Simulation summary

* Ag₃CaSi₂ (Cmmm, orthorhombic): HSE06 formation energy -0.1 eV per atom
* Sc₃PTe₂ (I4/mmm, tetragonal): TM formation energy -1.3 eV per atom
* Nb2C (P-3m1): PBEsol formation energy -0.6 eV per atom [experiment: Nb2C (hexagonal): formation enthalpy = -186.2 kJ/mol (298 K)]
* WNbTiN₃ (P6̄, hexagonal): AM05 (remark: doubtful: it includes the strain energy of another functional's geometry) formation energy -1.2 eV per atom
* Mg₃Cs₂SiAs₄ (C222, orthorhombic): PBEsol formation energy -0.6 eV per atom
* IrNaTl₂F₆ (Fm3̄m, cubic): r²SCAN formation energy -2.1 eV per atom
* Al₆GaSb₇ (R3m, rhombohedral): PBEsol+D3(BJ) formation energy 0.0 eV per atom
* InGa2AlSb4 (I-4): HSE06 formation energy -0.2 eV per atom
* Tc₂CaO₈ (P3̄m1, trigonal): r²SCAN+D3(BJ) (remark: doubtful) formation energy -2.0 eV per atom
* YHf2N3 (P-3m1): LDA (remark: doubtful: it includes the strain energy of another functional's geometry) formation energy -2.2 eV per atom
* Mg₇Ca (P6̄m2, hexagonal): LDA formation energy 0.0 eV per atom
* MgPt3In2 (P-3m1): PBEsol formation energy -0.6 eV per atom
* La6Sb3SeS2 (C2/m): r²SCAN formation energy -1.9 eV per atom
* Sc₂SbSe (P6̄m2, hexagonal): AM05+SOC (remark: doubtful: it includes the strain energy of another functional's geometry) formation energy -1.3 eV per atom
* K2Li2TiTe4 (C222): r²SCAN+D3(BJ)-ATM formation energy -1.1 eV per atom
* Ag₂BaGeS₄ (I222, orthorhombic): r²SCAN+rVV10 (remark: doubtful: it includes the strain energy of another functional's geometry) formation energy -1.0 eV per atom
* HgPb₃SeTe₃ (Amm2, orthorhombic): mBEEF formation energy -0.4 eV per atom
* potassium silicide (P3m1, trigonal): LDA formation energy 0.0 eV per atom
* CuW₄ (I4/mmm, tetragonal): BEEF-vdW formation energy 0.3 eV per atom
* GaAl2N2P (I-4m2): HSE06 (remark: doubtful: it includes the strain energy of another functional's geometry) formation energy -0.7 eV per atom
* BaPAs (P2₁/m, monoclinic): r²SCAN+SOC formation energy -0.9 eV per atom
* Al₂Cu₃Ag₂ (C2/m, monoclinic): PBEsol formation energy -0.1 eV per atom
* Cu₃LiNi₈ (P3̄m1, trigonal): PBEsol formation energy 0.0 eV per atom
* RhIrCuW (I4̄m2, tetragonal): PBEsol formation energy -0.2 eV per atom